Calculated properties

1. bare (010) surface of NiSi (space group Pnma, b < a and b < c), Cl atom (in Cl3OW; bonded to W) of reacted WOCl4 (split into Cl3OW (on Ni and Si) and Cl (on Si)), at a coverage of 0.89/nm²: PBEsol ΔSCF on r2SCAN+rVV10 geometries (remark: its lab check passed, but had no case like this; the thin slab distorts; the surface is metastable, as it has a lower form; other products may be lower) BE(Cl 2p3/2) relative to the Fermi edge with single-line experimental calibration 198.53 eV
2. Mo(110)-(2×1) with 0.5 ML of O in threefold hollow sites, Cl atom (bonded to 3 Mo of the surface) of the adsorbed product of the step HfCl4 → HfCl3* + Cl*, at a coverage of 0.89/nm²: PBEsol ΔSCF on r2SCAN+rVV10 geometries (remark: its lab check passed, but had no case like this; the product may have lower forms) BE(Cl 2p3/2) relative to the Fermi edge with single-line experimental calibration 199.06 eV
3. pristine RuAl(110), Cl atom (bonded to Al, and to Ru of the surface) of intact adsorbed AlMe2Cl, at a coverage of 1.00/nm²: RPBE ΔSCF on r2SCAN+rVV10 geometries (remark: its lab check passed, but had no case like this; at best metastable, as a reacted form is lower) BE(Cl 2p3/2) relative to the Fermi edge with single-line experimental calibration 198.77 eV
4. O-precovered Ru(0001) (0.25 ML, hcp sites, 2×2), Cl atom (in Cl3OW; bonded to W, and to Ru of the surface; one of 2 alike) of reacted WOCl4 (split into Cl3OW (on O and Ru) and Cl (on Ru)), at a coverage of 0.99/nm²: RPBE ΔSCF on r2SCAN+rVV10 geometries (remark: its lab check passed, but had no case like this; other products may be lower) BE(Cl 2p3/2) relative to the Fermi edge with single-line experimental calibration 198.61 eV
5. SiO2(0001) (α-quartz, 9.7 geminal silanols/nm²), Cl atom (in Cl3Hf; bonded to Hf; one of 3 alike) of the adsorbed product of the step O-H* + HfCl4 → O-HfCl3* + HCl, at a coverage of 0.70/nm²: HSE06 ΔSCF on r2SCAN+rVV10 geometries (remark: its lab check passed, but had no case like this; the product may have lower forms) EB(Cl 2p3/2) (adsorbate-free surface E_vac = 0, calibrated to one experimental line) 204.84 eV
6. bare Pt(111), Cl atom (in Cl3Hf; bonded to Hf, and to Pt of the surface) of the adsorbed product of the step HfCl4 → HfCl3* + Cl*, coverage 0.94 per nm²: r2SCAN ΔSCF on r2SCAN+rVV10 geometries (remark: its lab check passed, but had no case like this; the program warned about the relaxation's electronic state; the product may have lower forms) BE(Cl 2p3/2) relative to the Fermi edge with single-line experimental calibration 197.97 eV
7. Si(100)-(2×1) with one NH2 and one H coadsorbed on each dimer in a non-alternating arrangement along the row, Cl atom (bonded to Si; accepting an H bond from N) of intact adsorbed SiHCl3, at a coverage of 0.85/nm²: HSE06 ΔSCF on r2SCAN+rVV10 geometries (remark: its lab check passed, but had no case like this) EB(Cl 2p3/2) (adsorbate-free surface E_vac = 0, calibrated to one experimental line) 202.83 eV
8. fluorinated m-HfO2(001) with 7.6 bridging F/nm², Cl atom (bonded to Hf, and to Hf of the surface; one of 2 alike) of intact adsorbed HfCl4, at a coverage of 0.95/nm²: r2SCAN ΔSCF on r2SCAN+rVV10 geometries (remark: its lab check passed, but had no case like this; one of several forms of this termination; the surface is metastable, as it has a lower form) EB(Cl 2p3/2) (adsorbate-free surface E_vac = 0, calibrated to one experimental line) 204.74 eV
9. NH2-terminated AlN(0001) with NH3 replacing NH2 on one in four of the top Al atoms, Cl atom (bonded to Al; accepting an H bond from N; one of 3 alike) of intact adsorbed AlCl3, at a coverage of 1.00/nm²: r2SCAN ΔSCF on r2SCAN+rVV10 geometries (remark: its lab check passed, but had no case like this; the slab has an unscreened polarization field; the slab's own field lowers the top's lines by roughly 0.55 eV against the substrate's) EB(Cl 2p3/2) (adsorbate-free surface E_vac = 0, calibrated to one experimental line) 201.35 eV
10. bare Co(0001), Cl atom (bonded to 3 Co of the surface; one of 2 alike) of reacted BCl3 (split into BCl (on Co) and 2 × Cl (on Co)), coverage 1.19 per nm²: r2SCAN ΔSCF on r2SCAN+rVV10 geometries (remark: its lab check passed, but had no case like this; other products may be lower) BE(Cl 2p3/2) relative to the Fermi edge with single-line experimental calibration 198.65 eV
11. clean amorphous InGaZnO4, Cl atom (bonded to Ti) of intact adsorbed TiCl4, at a coverage of 0.86/nm²: r2SCAN ΔSCF on r2SCAN+rVV10 geometries (remark: its lab check passed, but had no case like this; one small patch, and a learned potential made the glass) EB(Cl 2p3/2) (adsorbate-free surface E_vac = 0, calibrated to one experimental line) 204.21 eV
12. Ir(111), with a quarter layer of O in fcc hollows (2×2), Cl atom (bonded to Ti, and to Ir of the surface; one of 2 alike) of intact adsorbed TiCl4, coverage 0.98 per nm²: PBEsol ΔSCF on r2SCAN+rVV10 geometries (remark: its lab check passed, but had no case like this) BE(Cl 2p3/2) relative to the Fermi edge with single-line experimental calibration 198.18 eV
13. NH2/NH-terminated β-Si3N4(10-10) with 4.5 NH2 nm⁻² and 4.5 NH nm⁻², Cl atom (in Cl3Hf; bonded to Hf) of the adsorbed product of the step N-H* + HfCl4 → N-HfCl3* + HCl, at a coverage of 0.76/nm²: HSE06 ΔSCF on r2SCAN+rVV10 geometries (remark: its lab check passed, but had no case like this; the product may have lower forms) EB(Cl 2p3/2) (adsorbate-free surface E_vac = 0, calibrated to one experimental line) 203.80 eV
14. clean (0001)-oriented α-Al2O3 surface, Cl atom (in Cl2HSi; bonded to Si, and to Al of the surface; one of 2 alike) of reacted SiHCl3 (split into Cl2HSi (on Al and O) and Cl (on Al)), at a coverage of 0.73/nm²: PBEsol ΔSCF on r2SCAN+rVV10 geometries (remark: its lab check passed, but had no case like this; other products may be lower) EB(Cl 2p3/2) (adsorbate-free surface E_vac = 0, calibrated to one experimental line) 205.86 eV